r2SCAN predicts that ordered Ba₀.₅Ca₀.₅AgIn (P-3m1) has a minimum silver–indium bond distance d_min of 2.85 Å, a minimum calcium–silver bond distance d_min of 3.23 Å and a minimum barium–indium bond distance d_min of 3.76 Å.
r2SCAN predicts that Pd₃BiAs (Immm) has a minimum palladium–arsenic bond distance d_min of 2.55 Å and a minimum palladium–bismuth bond distance d_min of 2.76 Å.
r2SCAN+rVV10 gives Cs₂CeCl₄F₂ (C2/m) a minimum cerium–fluorine bond distance d_min of 2.09 Å, a minimum cerium–chlorine bond distance d_min of 2.66 Å and a minimum cesium–fluorine bond distance d_min of 3.00 Å.
r2SCAN gives Zr₃Co₂Zn (P4/mmm) a minimum zirconium–cobalt bond distance d_min of 2.78 Å and a minimum zirconium–zinc bond distance d_min of 2.87 Å.
r2SCAN predicts that Cs₂SrP₄O₁₂ (I-4) has a minimum phosphorus–oxygen bond distance d_min of 1.48 Å, a minimum strontium–oxygen bond distance d_min of 2.62 Å and a minimum cesium–oxygen bond distance d_min of 3.00 Å.
r2SCAN predicts that YBi3Ru4O14 (R-3m) has a minimum ruthenium–oxygen bond distance d_min of 1.99 Å, a minimum yttrium–oxygen bond distance d_min of 2.16 Å and a minimum bismuth–oxygen bond distance d_min of 2.25 Å.
r2SCAN predicts that YPd₃B (P4mm) has a minimum palladium–boron bond distance d_min of 2.09 Å and a minimum yttrium–palladium bond distance d_min of 2.87 Å.
r2SCAN predicts that AgAu5Zn4 (P4/mmm) has a minimum gold–zinc bond distance d_min of 2.69 Å and a minimum silver–gold bond distance d_min of 2.90 Å.
r2SCAN gives Hf₆GaAs₂ (P-62m) a minimum hafnium–gallium bond distance d_min of 2.64 Å and a minimum hafnium–arsenic bond distance d_min of 2.76 Å.
r2SCAN gives La2Au3Ga2 (Cmcm) a minimum gold–gallium bond distance d_min of 2.65 Å, a minimum lanthanum–gold bond distance d_min of 3.11 Å and a minimum lanthanum–gallium bond distance d_min of 3.19 Å.
r2SCAN gives Hg5InI (Imm2) a smallest mercury–mercury separation d_min of 2.99 Å, a minimum mercury–indium bond distance d_min of 3.00 Å and a minimum indium–iodine bond distance d_min of 3.29 Å.
r2SCAN+rVV10 gives RbCuTeSe₃ (P2₁/m) a minimum copper–selenium bond distance d_min of 2.43 Å, a minimum tellurium–selenium bond distance d_min of 2.69 Å and a minimum rubidium–selenium bond distance d_min of 3.39 Å.